Formula & Symmetry & System & Theory & Remark & Result \\
\hline
manganese–platinum neutral-atom pair in isolation & - & lowest state identified, atoms colliding head-on, vs. initial relative kinetic energy & scalar-relativistic ωB97M-V & not checked against measurements; lacks spin-orbit coupling, which matters here & internuclear separation at closest approach for E = 1 eV 1.798 Å; internuclear separation at closest approach for E = 3 eV 1.712 Å; internuclear separation at closest approach for E = 10 eV 1.544 Å; internuclear separation at closest approach for E = 30 eV 1.326 Å; internuclear separation at closest approach for E = 100 eV 1.078 Å \\
ferroelectric orthorhombic (Pca2_1) Hf$_{0.5}$Zr$_{0.5}$O$_{2}$(111) sandwiched between short-circuited N-terminated VN(111) electrodes & - & thickness: 6 cation planes, alloy: ordered, electrodes: VN (B1) strained to the film, model: abrupt single-domain, P reference: cubic fluorite & spin-polarized r2SCAN+rVV10 on geometries relaxed without spin & the same calculation in r2SCAN+rVV10 missed its lab check; the electrode is strained by up to 6.9%; an electrode reconstructed; includes any change in the interface's bonding & n-type SBH difference between polarization states (away from minus toward the electrode) 0.16 eV \\
bare Ru(0001) surface & - & ordered monolayer of the carboxylic acid C9H18O2 (R-COOH → RCOO* + ½ H2, R = octyl), grafting density 3.97 molecules/nm², 1 per simulation cell & rev-vdW-DF2 & this kind of calculation missed its lab check & z$_{max}$(molecules) − z$_{max}$(uncoated surface), excluding H atoms 9.7 Å \\
Mo5Ge3 & I4/mcm & r2SCAN structure & HSE06 + Boltzmann transport with a constant mean free path & the same calculation in r2SCAN missed its lab check & apparent carrier concentration from the magnitude of the mean Hall coefficient at 295 K 2.21 ×10²² cm⁻³; Hall mobility per nm of mean free path at 295 K 1.57 cm2/V·s \\
reaction Sc(C2H5)Cp2* → Sc(C2H4)Cp2* + H* on Al/Sc-terminated Al3Sc(111) & - & - & harmonic transition-state theory on rev-vdW-DF2 & this method missed its lab check on barriers & lg(k$_{fwd}$/s⁻¹) at 200 °C 5.6; lg(k$_{fwd}$/s⁻¹) at 300 °C 7.1; lg(k$_{fwd}$/s⁻¹) at 400 °C 8.1; log10 of the reverse rate coefficient in s⁻¹ per surface site at 300 °C, for unit coverages of the reacting species 4.9 \\
tetragonal MgAl$_{2}$ & I4$_{1}$/amd, no. 141 & cell and coordinates from the r²SCAN meta-GGA & r²SCAN & - & ρ₀λ product along a (constant mean free path approximation) 7.28 ×10⁻¹⁶ Ω m²; resistivity–mean free path product for transport along c, constant-λ approximation 8.37 ×10⁻¹⁶ Ω m²; constant-mean-free-path ρλ (harmonic mean over the three principal axes) 7.61 ×10⁻¹⁶ Ω m² \\
hexagonal indium phosphide & P6$_{3}$mc, no. 186 & γ-line for a rigid shift of 1/3[2-1-10] on the (0001) plane, shuffle-type slip plane & LDA on r2SCAN geometries & not checked against measurements & unstable stacking-fault energy, also relaxed sideways 861 mJ/m² \\
a-HfO$_{2}$ (6.7 OH/nm²) & - & reaction O-H* + HfCp(NMe2)3 → O-Hf(C5H5)(NMe2)2* + HNMe2 (HfCp(NMe2)3 = (cyclopentadienyl)tris(dimethylamido)hafnium) at a full inhibitor layer of (dimethylamino)trimethylsilane (bound by SiMe3(NMe2) + H* → SiC3H9* + C2H7N; 2.5 per nm²), cell footprint 1.19 nm² & rev-vdW-DF2//r2SCAN+rVV10 & not checked against measurements; a surface atom is drawn up, over an unknown barrier; an unconfirmed saddle; one patch of a glass that a learned potential made & E$_{TS}$ − E(separated reactants) 1.43 eV; E$_{TS}$ − E$_{IS}$, with the adsorbed state as initial state (IS) 2.15 eV; change in transition-state energy due to the inhibitor (inhibited − uninhibited, most favorable site on each) 2.83 eV \\
clean (110) surface of NiAl & - & C atom (bonded to 3 H and C; one of 2 alike) of intact adsorbed HNEt2, coverage 1.08 × 10¹⁴ cm⁻² & r2SCAN ΔSCF on r2SCAN+rVV10 geometries & not checked against measurements & initial-state part of the C 1s shift (relative to C bonded to 3 H and C in gaseous HNEt2, after adding the adsorbate-free surface's work function) 1.36 eV \\
CoAl & Pm-3m & interstitial O, under 1 bar each of H2O and H2, if no compound forms & RPBE on rescaled r2SCAN geometries & not checked against measurements; run without spin, though r2SCAN would give the crystal moments & log10 of the oxygen solubility (atoms per host atom) at 100 °C -36.3; log10 of the oxygen solubility (atoms per host atom) at 400 °C -20.7; log10 of the oxygen solubility (atoms per host atom) at 800 °C -13.4 \\
missing O atom with 2 H atoms added, near the boundary of amorphous HfO$_{2}$ on amorphous InGa$_{3}$Zn$_{2}$O$_{8}$ & - & 2.0 Å deep in a-HfO$_{2}$, measured from interface 1 & TASK & one site in one model; shallow levels aren't counted; the passivant doesn't stay bonded at the defect; includes a wider rearrangement of the stack & charge state stable throughout the band gap of amorphous InGa$_{3}$Zn$_{2}$O$_{8}$ 4 e \\
clean surface of InGaZnO$_{4}$ in the amorphous phase & - & surface O atom (bonded to Ga, and to C of the adsorbate; 0.2 Å below the adsorbate-free surface's top heavy atom) beside intact adsorbed CF2, coverage 0.86 × 10¹⁴ cm⁻² & HSE06 ΔSCF on r2SCAN+rVV10 geometries & its lab check passed, but had no case like this; one small patch, and a learned potential made the glass; at best metastable, as a reacted form is lower; a bond of the surface opens & O 1s core ionization energy (relative to the vacuum level of the surface with no adsorbate, calibrated using one experimental peak) 537.37 eV; O 1s CLS relative to the substrate component 1.32 eV \\
monoclinic Ni$_{3}$Te$_{2}$ & P2$_{1}$/m, no. 11 & after r2SCAN structural relaxation, unit cell with b < a < c & HSE & - & average carrier speed at the Fermi level 5.05 ×10⁵ m/s \\
pseudomorphic Fe on Ti(0001) & - & - & r2SCAN+rVV10 & - & lower in-plane principal strain of the pseudomorphic layer, reference its own bcc (110) (tensile +) 2.6 %; maximum in-plane principal strain of the pseudomorphic layer relative to its own bcc (110) (positive if stretched) 25.6 %; film strain from lattice misfit, fcc (111) at the same volume per atom as the unstrained state (positive for tension) 15.1 % \\
the gas-phase dissociative ionization e⁻ + SiH2Cl → SiH2 + Cl⁺ + 2 e⁻ & - & - & CCSD(T)//ωB97X-D3(BJ) & not checked against measurements & thermochemical reaction threshold ΔE(0 K) 16.53 eV \\
single Na atom inserted into an organosilicate glass network (SiCOH) with a 2:3 ratio of methyl groups to Si atoms & - & E$_{F}$ at midgap & r2SCAN+rVV10 on r2SCAN geometries & not checked against measurements; the glass is a bond-switching model & energetically favored charge state 1 e \\
methyl-functionalized amorphous SiO$_{2}$ (model of SiOCH) with 2.8 Si-CH$_{3}$/nm² and 1.4 OH/nm² & - & MoOCl4 adsorbed, 1.45 nm² surface unit cell, gas-phase pressure of 10 Pa & transition-state theory on r2SCAN+rVV10 & not checked against measurements; one patch of a glass that a learned potential made; the slab may have a lower form & log10 of the equilibrium fractional coverage by the intact molecule at 250 °C, ignoring reactions -6.7 \\
bimolecular gas-phase abstraction step CH$_{3}$ + MoOCl$_{3}$ → CH$_{3}$Cl + MoOCl$_{2}$ & - & - & transition-state theory with Eckart tunneling on ωB97M-V//ωB97X-D3(BJ) & not checked against measurements & log10 k at 100 °C (high-pressure limit, k in cm³ molecule⁻¹ s⁻¹) -17.7; log10 k at 200 °C (high-pressure limit, k in cm³ molecule⁻¹ s⁻¹) -16.8; log10 k at 300 °C (high-pressure limit, k in cm³ molecule⁻¹ s⁻¹) -16.1; log10 k at 400 °C (high-pressure limit, k in cm³ molecule⁻¹ s⁻¹) -15.6 \\
TiI2 adsorbed on N/Ti-terminated TiN(100) & - & - & rev-vdW-DF2 & - & net charge of the adsorbed species by Bader analysis -0.07 e; work function change upon adsorption at one adsorbate per 1.07 nm² 0.82 eV; highest harmonic wavenumber of the adsorbate 332 1/cm \\
hexagonal aluminum nitride & P6$_{3}$mc, no. 186 & hexagonal wurtzite, uniaxial [0001] tension superimposed on a constant hydrostatic tensile preload of 2 GPa, other stresses relaxed, stress and strain zeroed after preloading & r²SCAN & - & H(ε = 15%) − H(ε = 0) in tension 232.0 meV/atom; H(ε = 16.2%) − H(ε = 0) in tension 264.1 meV/atom; H(ε = 17.5%) − H(ε = 0) in tension 295.4 meV/atom \\
hydrogen interstitial (H_i) in a-In-Ga-Zn-O with In:Ga:Zn = 3:1:2 & - & realization no. 3 of the 168-atom cell & DD-PBE0 + transition-state theory with r2SCAN prefactors & a learned potential made the glass; the activation energy is too high, to judge by measurements; corrected for the glass's own relaxation & log10 of the defect diffusivity in cm²/s, charge +1, 100 °C -19.1; log10 of the defect diffusivity in cm²/s, charge +1, 200 °C -15.4; log10 of the defect diffusivity in cm²/s, charge +1, 300 °C -13.0; log10 of the defect diffusivity in cm²/s, charge +1, 400 °C -11.3 \\
Cu atom dissolved interstitially in amorphous Sc$_{2}$O$_{3}$ & - & defect charge -1, E$_{F}$ at mid-gap, mean over cells (lowest-energy site in each) & r2SCAN+rVV10 on r2SCAN geometries & not checked against measurements; a learned potential made the glass & E$_{sol}$ (ref. bulk Cu) 3.28 eV; insertion energy relative to an isolated Cu atom -0.85 eV \\
a-Al$_{2}$O$_{3}$ with 7.2 OH groups per nm² after chemisorption of Ru(PhEt)(Et-chd) at a surface O-H site to form O-Ru(PhEt)(Et-chd·H)* & - & reaction Ru(PhEt)(Et-chd·H)* + H2 → RuH(PhEt)* + Et-chd·H2, cell footprint 1.11 nm² & rev-vdW-DF2//r2SCAN+rVV10 & not checked against measurements; a higher saddle may lie on the way; a lower path may exist; its electronic state is in doubt; one patch of a glass that a learned potential made; the slab has a lower form & E$_{TS}$ − E$_{IS}$, with the adsorbed state as initial state (IS) 1.47 eV; E$_{TS}$ − E(separated reactants) 1.36 eV \\
beta-silicon nitride & P6$_{3}$/m, no. 176 & C$_{N}$-V$_{N}$ pair, energetically preferred configuration in each charge state & HSE & not checked against measurements & formation energy change ΔE$_{form}$ of the defect in charge state 0 for a -1.5% hydrostatic change in cell volume 2 meV; formation energy change ΔE$_{form}$ of the defect in charge state 0 for a +1.5% hydrostatic change in cell volume -22 meV; strain-induced shift in formation energy under -2% in-plane biaxial strain on (001), charge state q = 0 -135 meV; strain-induced shift in formation energy under +2% in-plane biaxial strain on (001), charge state q = 0 -80 meV; change in defect formation energy at -1% strain under uniaxial stress along [100] for charge state 0, most favorable orientation -15 meV; change in defect formation energy at +1% strain under uniaxial stress along [100] for charge state 0, most favorable orientation -1 meV \\
krypton–zirconium neutral-atom pair in isolation & - & projectile: Zr, target: Kr at rest, energy: lab frame, scattering: classical, potential: repulsive part, state: lowest found & scalar-relativistic r2SCAN & not checked against measurements & nuclear stopping cross section per target atom at a projectile energy of 209 eV 528 eV Å²; nuclear stopping cross section per target atom at a projectile energy of 627 eV 956 eV Å²; nuclear stopping cross section per target atom at a projectile energy of 2089 eV 1640 eV Å²; nuclear stopping cross section per target atom at a projectile energy of 6266 eV 2590 eV Å² \\
HfBe2 & P6/mmm & - & LAK & not checked against measurements; the lattice has imaginary phonons at 295 K in one or more functionals & ballistic-limit conductance per cross-sectional area, current crossing the (0001) plane 0.908 ×10¹⁵ S/m²; ballistic-limit conductance per cross-sectional area, current crossing the (10-10) plane 0.760 ×10¹⁵ S/m²; ballistic-limit conductance per cross-sectional area, current crossing the (11-20) plane 0.776 ×10¹⁵ S/m²; ballistic-limit conductance per cross-sectional area, current crossing the (10-11) plane 0.894 ×10¹⁵ S/m²; direction-averaged specific Sharvin conductance 0.843 ×10¹⁵ S/m² \\
a 4-layer stack of H-MoTe2 in AbA CaC AcA CbC stacking & - & sites lettered from the bottom, anions in capitals & rev-vdW-DF2 & not checked against measurements & lattice constant (fixed at the monolayer value) 3.523 Å; binding energy per pair of adjacent layers 23.19 meV/Å²; electrostatic potential difference (vacuum above minus vacuum below) 0.0 mV; vertical electric polarisation P_2D (upwards taken as positive) 0.000 pC/m \\
a single Ru adatom on Cu(111) with a quarter monolayer of N & - & - & RPBE & not checked against measurements; the adatom is metastable, as it's lower once it enters or rearranges the surface; it may sink or react before it hops; the added element's arrangement is assumed & E$_{d}$ (hopping, easiest direction) 2.176 eV \\
reaction Rh(acac)(cod)* → Rh(cod)* + acac* on Rh(111) precovered with 3.8 NH per nm² & - & 1.57 nm² cell, acac: acetylacetonate, cod: 1,5-cyclooctadiene & harmonic transition-state theory on optB88-vdW//rev-vdW-DF2 & the same calculation in rev-vdW-DF2 missed its lab check on clean surfaces' barriers; any barrier to entering the layer is left out; DFT didn't follow the whole path; may be too fast, as any rise to the separated fragments isn't counted & log₁₀ of the reaction probability per gas-surface collision at 300 °C, without blocking by the layer 0.0 \\
gas-phase reaction TiFCl3 → TiFCl2 + Cl & - & - & a collision-limit estimate on ωB97M(2)//PBE0-D3(BJ) & not checked against measurements & log₁₀ of the upper-bound high-pressure-limit rate coefficient in s⁻¹ at 200 °C -24.3; log₁₀ of the upper-bound high-pressure-limit rate coefficient in s⁻¹ at 300 °C -17.1; log₁₀ of the upper-bound high-pressure-limit rate coefficient in s⁻¹ at 400 °C -12.0 \\
diamond cubic silicon & Fd-3m, no. 227 & V$_{Si}$-V$_{Si}$ pair, charge -1, spin 1/2, about Cs symmetry, nucleus: Si with 3 Si at 2.37 to 2.44 Å, 4.36 Å from the atom with the most spin, mean of 2 alike & HSE & the ground state is unsure; may not be the lowest state of this charge; may be spin-contaminated; not the lowest state that a search found; the isotropic part lacks core polarization & A$_{iso}$(²⁹Si) -97.6 MHz; ²⁹Si anisotropic hyperfine parameter b (with A∥ = a + 2b) -4.15 MHz \\
amorphous Ga-Zn mixed oxide with a molar Ga-to-Zn ratio of 1:1 & - & Zn atom (neighbours O at 1.92, 1.98 and 1.99 Å; nearest metal Ga at 2.73 Å; 1.93 Å from the defect) at an O vacancy (charge +1; the missing O was bonded to 1 Ga and 3 Zn; nearest metals Zn at 1.9 Å, Zn at 1.9 Å, Ga at 2.0 Å, Zn at 2.1 Å and Zn at 3.7 Å) & HSE06 on r2SCAN geometries & a learned potential made the glass; this form is never the stable one in HSE06 & s-like net spin within the atom's PAW radius 0.032 electrons; p-electron spin moment of the atom within its PAW sphere 0.032 electrons; d-orbital spin population in the atom's PAW sphere 0.006 electrons \\